r²SCAN gives the recoil ejection of O from the surface of bare α-quartz SiO2(0001), closed by siloxane bridges (kick 25° from the outward normal at a random open azimuth to the O atom, which has 2 O-Si bonds to the surface and is outermost, 1.44 nm² cell at 0 K) a mean length of its O-Si bonds to the surface (before the kick) of 1.61 Å, a Bader charge of the kicked O (before the kick) of -1.61 e and a mean Bader charge of the Si bonded to it (before the kick) of 3.22 e.